When an O atom (bonded to 1 Ga and 3 Zn; to 3 Zn without the defect; 3.88 Å from the defect) at interstitial H (charge -1; as a hydroxyl; nearest metals Zn at 2.3 Å, Zn at 2.4 Å, Zn at 2.5 Å, Ga at 2.5 Å and Zn at 2.7 Å) in a-GaZnO (Ga:Zn = 1:5) is calculated with r²SCAN (remark: such values missed their lab check; a learned potential made the glass; metals trap two of the electrons, and in HSE06 such forms are almost never as stable as charge +1; includes a lasting rearrangement of the glass), the ¹⁷O quadrupolar coupling constant C_Q is -2.03 MHz and the quadrupole asymmetry parameter η is 0.41.
We ran LAK on r2SCAN geometries on an O atom (bonded to 2 Ga and 2 Zn; to 1 Ga and 2 Zn without the defect; 3.17 Å from the defect) at an O vacancy holding one H (charge -1; as H on metal; the missing O was bonded to 2 In and 2 Zn; nearest metals In at 1.7 Å, Zn at 1.9 Å, In at 2.1 Å, Zn at 2.4 Å and Ga at 3.4 Å) in amorphous InGaZnO4 (cooled at 3 K/ps) (remark: such values missed their lab check; a learned potential made the glass; it may ionize in a larger cell; metals trap two of the electrons, and in HSE06 such forms are almost never as stable as charge +1) and found that its ¹⁷O quadrupolar coupling constant C_Q is 1.84 MHz.
We ran HSE06 on r2SCAN geometries on an O atom (bonded to 3 Ga; 3.36 Å from the defect) at an O vacancy with one H 2.0 Å away (charge -1; as H on metal; the missing O was bonded to 1 In and 2 Ga; the metals nearest to the vacant site are Ga at 1.5 Å, In at 1.6 Å, Ga at 2.3 Å, Ga at 3.3 Å and Zn at 3.6 Å) in amorphous In-Ga-Zn oxide (In:Ga:Zn = 1:4:1) (remark: such values missed their lab check; a learned potential made the glass; metals trap two of the electrons, and in HSE06 such forms are almost never as stable as charge +1) and found that its ¹⁷O quadrupolar coupling constant C_Q is 5.55 MHz.
We ran LAK on r2SCAN geometries on an O atom (bonded to 1 In and 2 Ga; 3.13 Å from the defect) at interstitial H (charge -1; as H on metal; nearest metals In at 1.9 Å, In at 2.3 Å, Ga at 3.0 Å, Ga at 3.1 Å and In at 3.2 Å) in amorphous In-Ga oxide (In:Ga = 2:1) (remark: such values missed their lab check; a learned potential made the glass; usually not the lowest form at this charge) and found that its ¹⁷O quadrupolar coupling constant C_Q is 4.81 MHz.
When an O atom (bonded to 1 In and 3 Ga; 2.83 Å from the defect) at an O vacancy holding two H (charge +2; as one H on metal and a hydroxyl; the missing O was bonded to 3 Ga; nearest metals Ga at 1.9 Å, Ga at 2.2 Å, Ga at 2.3 Å, In at 3.5 Å and Ga at 3.7 Å) in a-InGaO (In:Ga = 1:5) is calculated with HSE06 on r2SCAN geometries (remark: such values missed their lab check; a learned potential made the glass; the sign means little, as η is near 1), the ¹⁷O quadrupolar coupling constant C_Q is -2.57 MHz.
When an O atom (bonded to 1 In and 3 Zn; 2.89 Å from the defect) at an O vacancy holding one H (charge -1; as H on metal; the missing O was bonded to 1 In and 2 Zn; nearest metals Zn at 1.9 Å, Zn at 2.0 Å, In at 2.4 Å, In at 2.7 Å and Zn at 2.8 Å) in amorphous mixed oxide of indium, gallium and zinc in the atomic proportions 5:1:6 is calculated with LAK on r2SCAN geometries (remark: such values missed their lab check; a learned potential made the glass; metals trap two of the electrons, and in HSE06 such forms are almost never as stable as charge +1), the ¹⁷O quadrupolar coupling constant C_Q is -1.92 MHz.
When an O atom (bonded to 1 In and 2 Ga; 3.17 Å from the defect) at an O vacancy (charge 0; the missing O was bonded to 1 In and 2 Ga; nearest metals Ga at 1.6 Å, In at 1.7 Å, Ga at 1.9 Å, Ga at 3.0 Å and Ga at 3.4 Å) in a-InGaO (In:Ga = 1:2) is calculated with HSE06 on r2SCAN geometries (remark: such values missed their lab check; a learned potential made the glass), the ¹⁷O quadrupolar coupling constant C_Q is 6.46 MHz.
We ran r²SCAN on an O atom (bonded to 1 In and 2 Zn at 1.88 to 2.09 Å) in a-InZnO (In:Zn = 1:1) (undefected host, quenched structure no. 7) (remark: such values missed their lab check; a learned potential made the glass) and found that its ¹⁷O quadrupolar coupling constant C_Q is 1.99 MHz and its quadrupole asymmetry parameter η is 0.29.
We ran HSE06 on r2SCAN geometries on an O atom (bonded to 1 In and 2 Zn; to 2 In and 2 Zn without the defect; 3.45 Å from the defect) at an O vacancy with one H 3.7 Å away (charge -1; as H on metal; the missing O was bonded to 1 In and 2 Zn; the metals nearest to the vacant site are Zn at 1.7 Å, In at 1.8 Å, Zn at 1.8 Å, Zn at 3.0 Å and In at 3.4 Å) in a-InZnO (In:Zn = 2:1) (remark: such values missed their lab check; a learned potential made the glass; it may ionize in a larger cell; metals trap two of the electrons, and in HSE06 such forms are almost never as stable as charge +1) and found that its ¹⁷O quadrupolar coupling constant C_Q is 5.62 MHz.
We ran HSE06 on r2SCAN geometries on an O atom (bonded to 3 Ga at 1.87 to 1.95 Å) (the higher in coupling of 2 such) in a-GaZnO (Ga:Zn = 5:1) (undefected host, quenched structure no. 4) (remark: such values missed their lab check; a learned potential made the glass) and found that its ¹⁷O quadrupolar coupling constant C_Q is 4.88 MHz.
We ran r²SCAN on an O atom (bonded to 2 Ga and 1 Zn; 3.40 Å from the defect) at interstitial H (charge +1; as a hydroxyl; nearest metals Zn at 2.4 Å, Ga at 2.4 Å, Ga at 2.6 Å, Zn at 2.6 Å and Ga at 2.8 Å) in a-GaZnO (Ga:Zn = 2:1) (remark: such values missed their lab check; a learned potential made the glass; includes a lasting rearrangement of the glass) and found that its ¹⁷O quadrupolar coupling constant C_Q is 5.02 MHz and its quadrupole asymmetry parameter η is 0.54.
When an O atom (bonded to 4 In; 3.68 Å from the defect) at interstitial H (charge -1; as a hydroxyl; nearest metals In at 2.5 Å, In at 2.6 Å, In at 2.8 Å, In at 2.9 Å and In at 3.3 Å) in amorphous In₂O₃ is calculated with LAK on r2SCAN geometries (remark: such values missed their lab check; a learned potential made the glass; it may ionize in a larger cell; metals trap two of the electrons, and in HSE06 such forms are almost never as stable as charge +1; the sign means little, as η is near 1), the ¹⁷O quadrupolar coupling constant C_Q is -0.95 MHz.
We ran r²SCAN on an O atom (bonded to 1 In and 4 Zn; to 1 In and 3 Zn without the defect; 2.58 Å from the defect) at interstitial H (charge -1; as H on metal; nearest metals Zn at 1.6 Å, In at 1.8 Å, Zn at 2.4 Å, Zn at 2.9 Å and Zn at 3.1 Å) in amorphous In-Zn oxide (In:Zn = 1:2) (remark: such values missed their lab check; a learned potential made the glass; usually not the lowest form at this charge) and found that its ¹⁷O quadrupolar coupling constant C_Q is -1.26 MHz and its quadrupole asymmetry parameter η is 0.21.
When an O atom (bonded to 2 In and 2 Ga; 2.62 Å from the defect) at an O vacancy holding one H (charge -1; as H on metal; the missing O was bonded to 2 In, 1 Ga and 1 Zn; nearest metals Ga at 1.9 Å, Zn at 2.1 Å, In at 2.2 Å, In at 2.4 Å and In at 3.6 Å) in amorphous mixed oxide of indium, gallium and zinc in the atomic proportions 3:2:1 is calculated with LAK on r2SCAN geometries (remark: such values missed their lab check; a learned potential made the glass; it may ionize in a larger cell; metals trap two of the electrons, and in HSE06 such forms are almost never as stable as charge +1), the ¹⁷O quadrupolar coupling constant C_Q is -1.92 MHz.
When an O atom (bonded to 1 In and 2 Ga at 1.81 to 2.13 Å) in amorphous In-Ga-Zn oxide (In:Ga:Zn = 1:2:1) (defect-free, quenched sample 5) is calculated with r²SCAN (remark: such values missed their lab check; a learned potential made the glass), the ¹⁷O quadrupolar coupling constant C_Q is 4.24 MHz and the quadrupole asymmetry parameter η is 0.49.
When an O atom (bonded to 2 In and 1 Zn; to 3 In and 1 Zn without the defect; 3.29 Å from the defect) at an O vacancy (charge 0; the missing O was bonded to 4 In; nearest metals In at 2.0 Å, In at 2.1 Å, In at 2.2 Å, In at 2.6 Å and Ga at 3.5 Å) in amorphous In-Ga-Zn oxide (In:Ga:Zn = 3:1:2) is calculated with r²SCAN (remark: such values missed their lab check; a learned potential made the glass; includes a lasting rearrangement of the glass; the sign means little, as η is near 1), the ¹⁷O quadrupolar coupling constant C_Q is -1.30 MHz and the quadrupole asymmetry parameter η is 0.92.
We ran r²SCAN on an O atom (bonded to 3 In and 1 Zn at 1.93 to 2.20 Å) in amorphous In-Ga-Zn oxide (In:Ga:Zn = 3:1:1) (defect-free, quenched sample 6) (remark: such values missed their lab check; a learned potential made the glass) and found that its ¹⁷O quadrupolar coupling constant C_Q is 2.47 MHz and its quadrupole asymmetry parameter η is 0.21.
We ran HSE06 on r2SCAN geometries on an O atom (bonded to 3 Ga at 1.81 to 1.99 Å) in amorphous Ga₂O₃ (undefected host, quenched structure no. 7) (remark: such values missed their lab check; a learned potential made the glass) and found that its ¹⁷O quadrupolar coupling constant C_Q is 4.81 MHz.
We ran r²SCAN on an O atom (bonded to 2 Ga and 1 Zn; 3.78 Å from the defect) at interstitial H (charge -1; as H on metal; nearest metals Ga at 1.6 Å, Zn at 2.3 Å, Zn at 2.4 Å, Ga at 2.7 Å and Zn at 3.1 Å) in amorphous mixed oxide of indium, gallium and zinc in the atomic proportions 1:3:2 (remark: such values missed their lab check; a learned potential made the glass; usually not the lowest form at this charge) and found that its ¹⁷O quadrupolar coupling constant C_Q is 5.32 MHz and its quadrupole asymmetry parameter η is 0.30.
When an O atom (bonded to 3 In; 3.36 Å from the defect) at an O vacancy (charge +2; the missing O was bonded to 1 In and 2 Ga; nearest metals In at 2.4 Å, Ga at 2.9 Å, In at 3.3 Å, Ga at 3.4 Å and Ga at 3.5 Å) in a-InGaO (In:Ga = 1:1) is calculated with LAK on r2SCAN geometries (remark: such values missed their lab check; a learned potential made the glass; includes a lasting rearrangement of the glass), the ¹⁷O quadrupolar coupling constant C_Q is 4.59 MHz.
When an O atom (bonded to 3 In and 1 Ga at 1.86 to 2.28 Å) in amorphous mixed oxide of indium, gallium and zinc in the atomic proportions 10:1:1 (undefected host, quenched structure no. 7) is calculated with HSE06 on r2SCAN geometries (remark: such values missed their lab check; a learned potential made the glass), the ¹⁷O quadrupolar coupling constant C_Q is -2.41 MHz.
We ran r²SCAN on an O atom (bonded to 3 In; 3.82 Å from the defect) at interstitial H (charge -1; as a hydroxyl; nearest metals Zn at 2.3 Å, In at 2.6 Å, Ga at 2.8 Å, In at 2.9 Å and Zn at 3.0 Å) in amorphous mixed oxide of indium, gallium and zinc in the atomic proportions 5:1:3 (remark: such values missed their lab check; a learned potential made the glass; it may ionize in a larger cell; metals trap two of the electrons, and in HSE06 such forms are almost never as stable as charge +1) and found that its ¹⁷O quadrupolar coupling constant C_Q is 5.81 MHz and its quadrupole asymmetry parameter η is 0.29.
We ran HSE06 on r2SCAN geometries on an O atom (bonded to 5 In; to 4 In without the defect; 3.98 Å from the defect) at an O vacancy (charge 0; the missing O was bonded to 2 In and 1 Zn; nearest metals Zn at 1.7 Å, In at 2.1 Å, In at 2.5 Å, Zn at 2.7 Å and In at 3.0 Å) in a-InZnO (In:Zn = 5:1) (remark: such values missed their lab check; a learned potential made the glass; it may ionize in a larger cell) and found that its ¹⁷O quadrupolar coupling constant C_Q is -3.13 MHz.
We ran r²SCAN on an O atom (bonded to 1 Ga and 2 Zn; 3.93 Å from the defect) at interstitial H (charge +1; as a hydroxyl; nearest metals Ga at 2.4 Å, Zn at 2.5 Å, Ga at 2.7 Å, Zn at 2.8 Å and In at 2.9 Å) in amorphous mixed oxide of indium, gallium and zinc in the atomic proportions 1:1:2 (remark: such values missed their lab check; a learned potential made the glass) and found that its ¹⁷O quadrupolar coupling constant C_Q is 5.38 MHz and its quadrupole asymmetry parameter η is 0.47.
When an O atom (bonded to 4 In; 3.12 Å from the defect) at an O vacancy with one H 3.5 Å away (charge -1; as H on metal; the missing O was bonded to 2 In and 1 Ga; the metals nearest to the vacant site are In at 1.7 Å, In at 1.8 Å, In at 2.1 Å, In at 3.0 Å and In at 3.6 Å) in amorphous mixed oxide of indium, gallium and zinc in the atomic proportions 4:1:1 is calculated with HSE06 on r2SCAN geometries (remark: such values missed their lab check; a learned potential made the glass; it may ionize in a larger cell; metals trap two of the electrons, and in HSE06 such forms are almost never as stable as charge +1), the ¹⁷O quadrupolar coupling constant C_Q is -3.12 MHz.
We ran r²SCAN on an O atom (bonded to 3 In and 1 Zn; 3.98 Å from the defect) at interstitial H (charge +1; as a hydroxyl; nearest metals Ga at 2.4 Å, In at 2.5 Å, Ga at 2.5 Å, Ga at 2.8 Å and Ga at 3.0 Å) in amorphous In-Ga-Zn oxide (In:Ga:Zn = 2:3:1) (remark: such values missed their lab check; a learned potential made the glass; includes a lasting rearrangement of the glass) and found that its ¹⁷O quadrupolar coupling constant C_Q is 2.90 MHz and its quadrupole asymmetry parameter η is 0.54.
When an O atom (bonded to 2 Ga and 1 Zn at 1.85 to 2.02 Å) (the lower in coupling of 2 such) in amorphous mixed oxide of indium, gallium and zinc in the atomic proportions 1:3:6 (undefected host, quenched structure no. 5) is calculated with HSE06 on r2SCAN geometries (remark: such values missed their lab check; a learned potential made the glass; the sign means little, as η is near 1), the ¹⁷O quadrupolar coupling constant C_Q is 3.35 MHz.
When an O atom (bonded to 4 Zn; 3.54 Å from the defect) at an O vacancy with one H 2.5 Å away (charge -1; as H on metal; the missing O was bonded to 1 In and 3 Zn; the metals nearest to the vacant site are Zn at 1.5 Å, Zn at 1.7 Å, In at 2.1 Å, Zn at 2.1 Å and Zn at 3.1 Å) in a-InZnO (In:Zn = 1:3) is calculated with HSE06 on r2SCAN geometries (remark: such values missed their lab check; a learned potential made the glass; it may ionize in a larger cell; metals trap two of the electrons, and in HSE06 such forms are almost never as stable as charge +1), the ¹⁷O quadrupolar coupling constant C_Q is 1.88 MHz.
We ran r²SCAN on an O atom (bonded to 4 In; 2.76 Å from the defect) (the lower in coupling of 2 such) at an O vacancy holding one H (charge +1; as H on metal; the missing O was bonded to 4 In; nearest metals In at 2.0 Å, In at 2.2 Å, In at 2.4 Å, In at 2.6 Å and In at 3.3 Å) in a-InGaO (In:Ga = 3:1) (remark: such values missed their lab check; a learned potential made the glass) and found that its ¹⁷O quadrupolar coupling constant C_Q is -3.02 MHz and its quadrupole asymmetry parameter η is 0.30.
When an O atom (bonded to 4 Zn; 2.58 Å from the defect) at an O vacancy (charge 0; the missing O was bonded to 4 Zn; nearest metals Zn at 1.6 Å, Zn at 1.9 Å, Zn at 1.9 Å, Zn at 3.0 Å and In at 3.6 Å) in amorphous mixed oxide of indium, gallium and zinc in the atomic proportions 1:1:4 is calculated with LAK on r2SCAN geometries (remark: such values missed their lab check; a learned potential made the glass), the ¹⁷O quadrupolar coupling constant C_Q is 1.41 MHz.
When an O atom (bonded to 3 Ga; 3.40 Å from the defect) at an O vacancy (charge +2; the missing O was bonded to 3 Ga; nearest metals Ga at 1.8 Å, Ga at 2.2 Å, Ga at 2.5 Å, Zn at 2.9 Å and Zn at 3.8 Å) in a-GaZnO (Ga:Zn = 1:1) is calculated with r²SCAN (remark: such values missed their lab check; a learned potential made the glass; includes a lasting rearrangement of the glass), the ¹⁷O quadrupolar coupling constant C_Q is 5.42 MHz and the quadrupole asymmetry parameter η is 0.21.
When an O atom (bonded to 1 Ga and 3 Zn at 1.87 to 2.10 Å) in amorphous mixed oxide of indium, gallium and zinc in the atomic proportions 2:1:3 (undefected host, quenched structure no. 3) is calculated with HSE06 on r2SCAN geometries (remark: such values missed their lab check; a learned potential made the glass), the ¹⁷O quadrupolar coupling constant C_Q is -2.86 MHz.